calcium dioxide (Immm) by r²SCAN -> rms displacement along one axis at 0 K (Ca) 0.047 Å, rms displacement along one axis at 0 K (O) 0.062 Å
Al2BiAs (I-42d) by r2SCAN+rVV10 -> rms displacement along one axis at 0 K (Al) 0.054 Å, rms displacement along one axis at 0 K (Bi) 0.035 Å, rms displacement along one axis at 0 K (As) 0.043 Å
Sr3SnN (Pm-3m) by r2SCAN+rVV10 -> rms displacement along one axis at 0 K (Sr) 0.046 Å, rms displacement along one axis at 0 K (Sn) 0.045 Å, rms displacement along one axis at 0 K (N) 0.065 Å
rhombohedral lithium iron(III) phosphate by r2SCAN+U -> rms displacement along one axis at 0 K (Li) 0.087 Å, rms displacement along one axis at 0 K (Fe) 0.039 Å, rms displacement along one axis at 0 K (P) 0.039 Å, rms displacement along one axis at 0 K (O) 0.058 Å
potassium barium orthophosphate (Pnma) by r²SCAN -> rms displacement along one axis at 0 K (K) 0.062 Å, rms displacement along one axis at 0 K (Ba) 0.037 Å, rms displacement along one axis at 0 K (P) 0.043 Å, rms displacement along one axis at 0 K (O) 0.065 Å
Tm(SeO3)F (P21/c) by r²SCAN -> rms displacement along one axis at 0 K (Tm) 0.031 Å, rms displacement along one axis at 0 K (Se) 0.036 Å, rms displacement along one axis at 0 K (O) 0.059 Å, rms displacement along one axis at 0 K (F) 0.061 Å
AgInSiS4 (I-4) by r²SCAN -> rms displacement along one axis at 0 K (Ag) 0.054 Å, rms displacement along one axis at 0 K (In) 0.043 Å, rms displacement along one axis at 0 K (Si) 0.050 Å, rms displacement along one axis at 0 K (S) 0.056 Å
AgCuZnSiTe4 (I-4) by r2SCAN+rVV10 -> rms displacement along one axis at 0 K (Ag) 0.050 Å, rms displacement along one axis at 0 K (Cu) 0.052 Å, rms displacement along one axis at 0 K (Zn) 0.052 Å, rms displacement along one axis at 0 K (Si) 0.051 Å, rms displacement along one axis at 0 K (Te) 0.040 Å
CuAuF5 (C2/c) by r2SCAN+rVV10 -> rms displacement along one axis at 0 K (Cu) 0.047 Å, rms displacement along one axis at 0 K (Au) 0.036 Å, rms displacement along one axis at 0 K (F) 0.066 Å
ZnIr2Se4 (Fd-3m) by r²SCAN -> rms displacement along one axis at 0 K (Zn) 0.046 Å, rms displacement along one axis at 0 K (Ir) 0.027 Å, rms displacement along one axis at 0 K (Se) 0.036 Å
KZn2(BO3)Cl2 (R32) by r²SCAN -> rms displacement along one axis at 0 K (K) 0.074 Å, rms displacement along one axis at 0 K (Zn) 0.046 Å, rms displacement along one axis at 0 K (B) 0.056 Å, rms displacement along one axis at 0 K (O) 0.064 Å, rms displacement along one axis at 0 K (Cl) 0.071 Å
Pd7Se4 (P21212) by r²SCAN -> rms displacement along one axis at 0 K (Pd) 0.040 Å, rms displacement along one axis at 0 K (Se) 0.040 Å
MgTeO4 (P2/c) by r²SCAN -> rms displacement along one axis at 0 K (Mg) 0.050 Å, rms displacement along one axis at 0 K (Te) 0.028 Å, rms displacement along one axis at 0 K (O) 0.052 Å
Er4Ir7Ge6 (Im-3m) by r²SCAN -> rms displacement along one axis at 0 K (Er) 0.033 Å, rms displacement along one axis at 0 K (Ir) 0.028 Å, rms displacement along one axis at 0 K (Ge) 0.036 Å
SrGaSn (P63/mmc) by r²SCAN -> rms displacement along one axis at 0 K (Sr) 0.046 Å, rms displacement along one axis at 0 K (Ga) 0.048 Å, rms displacement along one axis at 0 K (Sn) 0.040 Å
lithium beryllium silicate (Pc) by r²SCAN -> rms displacement along one axis at 0 K (Li) 0.078 Å, rms displacement along one axis at 0 K (Be) 0.058 Å, rms displacement along one axis at 0 K (Si) 0.040 Å, rms displacement along one axis at 0 K (O) 0.052 Å
NiSeS (P213) by r²SCAN -> rms displacement along one axis at 0 K (Ni) 0.044 Å, rms displacement along one axis at 0 K (Se) 0.038 Å, rms displacement along one axis at 0 K (S) 0.047 Å
Rb2Ni2TeO6 (C2/m) by r2SCAN+U -> rms displacement along one axis at 0 K (Rb) 0.049 Å, rms displacement along one axis at 0 K (Ni) 0.040 Å, rms displacement along one axis at 0 K (Te) 0.029 Å, rms displacement along one axis at 0 K (O) 0.054 Å
perovskite gadolinium scandium oxide by r²SCAN -> rms displacement along one axis at 0 K (Gd) 0.032 Å, rms displacement along one axis at 0 K (Sc) 0.039 Å, rms displacement along one axis at 0 K (O) 0.057 Å
Sr2Fe2O5 (Ima2) by r2SCAN+U -> rms displacement along one axis at 0 K (Sr) 0.040 Å, rms displacement along one axis at 0 K (Fe) 0.041 Å, rms displacement along one axis at 0 K (O) 0.059 Å
CdSiN2 (I-42d) by r²SCAN -> rms displacement along one axis at 0 K (Cd) 0.036 Å, rms displacement along one axis at 0 K (Si) 0.039 Å, rms displacement along one axis at 0 K (N) 0.050 Å
orthorhombic CrVO4 (Cmcm) by r2SCAN+U -> rms displacement along one axis at 0 K (Cr) 0.037 Å, rms displacement along one axis at 0 K (V) 0.036 Å, rms displacement along one axis at 0 K (O) 0.055 Å
TaSb3S8 (R-3m) by r2SCAN+rVV10 -> rms displacement along one axis at 0 K (Ta) 0.037 Å, rms displacement along one axis at 0 K (Sb) 0.041 Å, rms displacement along one axis at 0 K (S) 0.055 Å
ZnAlON (Pca21) by r²SCAN -> rms displacement along one axis at 0 K (Zn) 0.045 Å, rms displacement along one axis at 0 K (Al) 0.043 Å, rms displacement along one axis at 0 K (O) 0.053 Å, rms displacement along one axis at 0 K (N) 0.054 Å
Cs2Ag2HfS4 (C222) by r2SCAN+rVV10 -> rms displacement along one axis at 0 K (Cs) 0.051 Å, rms displacement along one axis at 0 K (Ag) 0.052 Å, rms displacement along one axis at 0 K (Hf) 0.034 Å, rms displacement along one axis at 0 K (S) 0.056 Å
arsenopyrite-type RuSbTe by r²SCAN -> rms displacement along one axis at 0 K (Ru) 0.031 Å, rms displacement along one axis at 0 K (Sb) 0.033 Å, rms displacement along one axis at 0 K (Te) 0.031 Å
elpasolite Rb2NaAlF6 (Fm-3m) by r²SCAN -> rms displacement along one axis at 0 K (Rb) 0.047 Å, rms displacement along one axis at 0 K (Na) 0.063 Å, rms displacement along one axis at 0 K (Al) 0.046 Å, rms displacement along one axis at 0 K (F) 0.064 Å
Li2NiO3 (C2/m) by r2SCAN+U -> rms displacement along one axis at 0 K (Li) 0.083 Å, rms displacement along one axis at 0 K (Ni) 0.032 Å, rms displacement along one axis at 0 K (O) 0.051 Å
Tl3ThF7 (Cmcm) by r²SCAN -> rms displacement along one axis at 0 K (Tl) 0.045 Å, rms displacement along one axis at 0 K (Th) 0.030 Å, rms displacement along one axis at 0 K (F) 0.073 Å
Cu3GeO4 (Pmn21) by r²SCAN -> rms displacement along one axis at 0 K (Cu) 0.050 Å, rms displacement along one axis at 0 K (Ge) 0.038 Å, rms displacement along one axis at 0 K (O) 0.060 Å
Rb2NbF6 (P-3m1) by r²SCAN -> rms displacement along one axis at 0 K (Rb) 0.053 Å, rms displacement along one axis at 0 K (Nb) 0.041 Å, rms displacement along one axis at 0 K (F) 0.076 Å
Sr2CdUO6 (P21/c) by r²SCAN -> rms displacement along one axis at 0 K (Sr) 0.042 Å, rms displacement along one axis at 0 K (Cd) 0.036 Å, rms displacement along one axis at 0 K (U) 0.026 Å, rms displacement along one axis at 0 K (O) 0.063 Å